Simulation summary

Formula & Case & Theory & Remark & Result \\
\hline
F on N's site with added H near the interface of SiO2 on the polar faces of GaN & depth 3.2 Å in the GaN, Ga-polar (0001) face against SiO2, interface 1 & HISS & one site in one model; a metastable level in HSE06; its depth differs with its charge; the same calculation in HSE06 missed its lab check & thermodynamic charge transition level ε(+2/+1) referenced to the GaN valence band maximum 0.42 eV \\
Si on Ga's site with added H near the interface of Al2O3 on GaN(0001) & 6.1 Å into the GaN from interface 1, the Ga face, (0001), of GaN against Al2O3 & TASK & one site in one model; the passivant doesn't stay bonded at the defect; the same calculation in HSE06 missed its lab check & thermodynamic charge transition level ε(+2/0) referenced to the GaN valence band maximum 1.98 eV \\
N3≡Si• + SH near the polar-face Si3N4/GaN interface & interface 2, GaN (000-1) (N face)/amorphous Si3N4, d = 5.1 Å into the Si3N4 & TASK & one site in one model; a metastable level in HSE06; a lower structure may be missing; the passivant also bonds to other atoms; its rebonding leaves an atom further out short of a bond; the defect moves or rebonds away from this site; the carrier is trapped on other atoms nearby; its depth differs with its charge; the same calculation in HSE06 missed its lab check & thermodynamic charge transition level ε(+2/+1) referenced to the GaN valence band maximum 1.85 eV \\